DFT results

Task: estimate the transition-state theory on optB88-vdW//r²SCAN+rVV10 (no better than guessing on published processes) result for the initial uptake of bis(tert-butylimido)bis(dimethylamido)molybdenum after the inhibitor aniline (100 Pa; a layer with a one-molecule gap in each cell wherever it stays) on bare TiN(100) versus amorphous Al2O3 with 7.2 OH per nm² (precursor at 10 Pa) (remark: r2SCAN+rVV10 missed its lab check on sticking probabilities; first steps on ideal surfaces, not a film's selectivity; one patch of a glass that a learned potential made; the slab has a lower form; this approach missed its lab check on selectivity; uptake on TiN(100) is rough).
Answer: log10 of the uptake rate on TiN(100) over that on Al2O3 (150 °C) -22.9